[CCSD(T)//ωB97X-D3(BJ)] gas-phase dissociation MoMe → Mo + CH3 (remark: not checked against measurements): D_0 = 2.03 eV
[r2SCAN ΔSCF on r2SCAN+rVV10 geometries] surface-hydroxylated m-HfO₂(1̄11) (2.3 OH_t and 2.3 OH_br per nm²), surface Hf atom (bonded to 6 O, and to F of the adsorbate; 1.6 Å below the adsorbate-free surface's top heavy atom; one of 2 alike) beside intact adsorbed SiF4, coverage 0.76 per nm² (remark: its lab check passed, but had no case like this; less sure for a transition metal in a compound): ΔEB(Hf 4f7/2) relative to the substrate line = 0.32 eV, initial-state part of BE(Hf 4f7/2) − BE(substrate Hf 4f7/2) = 0.12 eV, final-state (screening) contribution to the Hf 4f7/2 binding energy shift from the substrate line = 0.20 eV
[LDA on PBEsol geometries] ZrSi₂ in Cmcm, No. 63, Si lattice sites left vacant at random, 2.9 per 100 lattice sites, or 4% of the Si sites: density of states at the Fermi level = 0.23 states/(eV atom)
[rev-vdW-DF2//r2SCAN+rVV10] amorphous SiO₂ with 4.1 OH/nm², reaction Ru(PhEt)(Et-chd) → Ru(PhEt)* + Et-chd (Ru(PhEt)(Et-chd) = (1-ethyl-1,4-cyclohexadiene)(ethylbenzene)ruthenium) at a full inhibitor layer of trimethoxy(propyl)silane (bound by Si(nPr)(OMe)3 + H* → SiC5H13O2* + CH4O; 2.8 per nm²), less one molecule per cell,, 1.45 nm² cell (remark: not checked against measurements; one patch of a glass that a learned potential made; the slab has a lower form): overall reaction energy, separated reactants to separated products = 2.82 eV
[ωB97M-V//ωB97X-D3(BJ)] gaseous Al(OSiH3), name: (siloxo)aluminium: spin degeneracy of the electronic ground state = 1
[LAK on r2SCAN geometries] amorphous In-Zn oxide (In:Zn = 1:2), O atom (bonded to 1 In and 3 Zn; 3.29 Å from the defect) at interstitial H (charge +1; as a hydroxyl; nearest metals Zn at 2.3 Å, Zn at 2.4 Å, In at 2.4 Å, Zn at 2.4 Å and In at 2.8 Å) (remark: such values missed their lab check; a learned potential made the glass): nuclear quadrupole coupling constant C_Q of ¹⁷O = 3.12 MHz
[DFT (r2SCAN)] amorphous InGaZnO4 (cooled at 3 K/ps), O atom (bonded to 1 In, 1 Ga and 1 Zn; 3.10 Å from the defect) at an O vacancy (charge +2; the missing O was bonded to 2 In, 1 Ga and 1 Zn; nearest metals Zn at 2.0 Å, In at 2.4 Å, Ga at 2.6 Å, In at 2.8 Å and Zn at 3.2 Å) (remark: such values missed their lab check; a learned potential made the glass): nuclear quadrupole coupling constant C_Q of ¹⁷O = 5.28 MHz, EFG tensor asymmetry = 0.26
[ωB97M-V//ωB97X-D3(BJ)] gas-phase reaction of MoF₆ with CH₃CH(CH₃)OH to form Mo(CH₃CH(CH₃)O)F₅ by proton transfer and HF elimination (remark: this method missed its lab check on transition metals' reaction enthalpies): ΔH of reaction at 298 K = -38.3 kJ/mol, ΔG_rxn (100 °C, 1 bar) = -35.2 kJ/mol, ΔG_rxn (200 °C, 1 bar) = -33.8 kJ/mol, ΔG_rxn (300 °C, 1 bar) = -32.3 kJ/mol, ΔG_rxn (400 °C, 1 bar) = -30.9 kJ/mol